Computed values

compound	space group	case	functional	remark	result
silicon (100) surface in the 2×1 reconstruction with one fluorine atom at each end of every dimer	-	etch step (*Si)2(*SiF)SiF → the surface without it + SiF2(g) (SiF2 leaving, with its neighbour's F; biaxially strained by -2%), in-plane cell area of 1.14 nm²	HSE06-D3(BJ)//r²SCAN+rVV10	r2SCAN+rVV10 missed its lab check on barriers; for the first to leave a perfect terrace; the products lie above the transition state; the saddle covers only part of the step	Ea 2.12 eV; ΔE_overall (maximum of later-state minus earlier-state energy, incl. desorption) 4.58 eV
the gas-phase dissociative electron attachment e⁻ + Cr(C2H4)(CO)5 → Cr(CO)5⁻ + C2H4	-	-	r²SCAN-D4//ωB97X-D3(BJ)	not checked against measurements	reaction threshold energy from thermochemistry at 0 K -1.18 eV
F-terminated m-HfO2(-111) (18.3 F nm⁻²)	-	reaction Hf(dmae)2* + 2 F* → Hf vacancy + HfF2(dmae)2(g) (dmae = 2-dimethylaminoethoxide) at a top Hf atom (originally bonded to 6 F; already out on the surface, 6.3 Å from its lattice site), reconstructed surface, 1.31 nm² cell	rev-vdW-DF2//r²SCAN+rVV10	not checked against measurements; includes a rearrangement of the surface; the last uptake includes an O atom's return to its site; the surface has many rebuilt forms, and lower ones may exist; the surface is metastable, as it has a lower form	etch product desorption energy 3.09 eV
A-type La2O3	-	defect pair of an Al atom occupying a La lattice site and a Ge atom occupying a La lattice site, charge -3, atom: O with 1 Al at 1.80 Å and 3 La at 2.51 to 2.62 Å, 1.8 Å from the defect	r²SCAN ΔSCF	such values missed their lab check	ΔEB(O 1s) relative to the same site in the perfect lattice 0.18 eV; O 1s XPS chemical shift vs. the mean of all oxygen sites in the defect-free crystal 0.31 eV; initial-state term of ΔEB(O 1s) (defective minus perfect crystal, same site) -0.16 eV; ΔEB(O 1s) due to final-state effects (vs. the same site in the pristine host) 0.34 eV
first transition state in the aqueous oxidation of the Si-H bond of SiH2(CH3)-H (a cluster model of hydrogen-rich SiC or SiCO) by peracetic acid	-	3 further explicit waters, etchant at 1 mol/L, multistep oxidation; at this point: Si-O forms	B3LYP-D4/C-PCM	-	r(Si–H_leaving) 1.486 Å; modulus of the imaginary frequency ωi 84 cm-1; interatomic distance r(Si-O) for the developing bond 2.455 Å; attack angle relative to the bond to the leaving group 71 deg
Zn on Si's site near the interface of amorphous SiO2 on amorphous InGaZnO4 (model 2)	-	1.6 Å into the amorphous SiO2 from interface 2, at a site bonded to 4 O	TASK	one site in one model; a metastable level in HSE06; includes a wider rearrangement of the stack; not converged with the cell's size; the same calculation in HSE06 missed its lab check	(0/-1) charge transition level above the VBM of amorphous InGaZnO4 0.76 eV
amorphous ternary oxide containing indium and gallium in a mole ratio of 1 to 5	-	O atom (bonded to 1 In and 3 Ga; 2.70 Å from the defect) at interstitial H (charge +1; as a hydroxyl; nearest metals Ga at 2.5 Å, In at 2.6 Å, Ga at 2.6 Å, In at 2.6 Å and Ga at 2.7 Å)	LAK on r²SCAN geometries	such values missed their lab check; a learned potential made the glass	¹⁷O quadrupolar coupling constant C_Q 2.95 MHz
InAlP2	P-4m2	interstitial Ni	DFT-r2SCAN	-	closest nickel–phosphorus distance, charge state +2 2.31 Å